Compound  Space group  Method  Result
rhombohedral Ca7Cd25Al16As16S32  No. 160  HSE06 hybrid DFT  theoretical least direct gap 1.81 eV
orthorhombic lanthanum scandium nitride LaSc2N3  No. 71  r2SCAN meta-GGA  volume 14.2 Å³ per atom